Calculations on Cr incorporated on the Hf sublattice in baddeleyite-type HfO₂ (charge state -1, 3 unpaired electrons) with DFT-HSE06 yield a shortest Cr–O interatomic distance of 1.92 angstrom, a Cr–O stretching force constant for the nearest O atom of 7.3 eV/Å², an interatomic distance r_Cr–O (2nd nearest O) of 1.93 angstrom, a Cr–O stretching force constant for the 2nd nearest O atom of 7.3 eV/Å², a d(Cr–O) for the 3rd nearest O atom of 2.03 angstrom and a Cr–O stretching force constant for the 3rd nearest O atom of 1.6 eV/Å².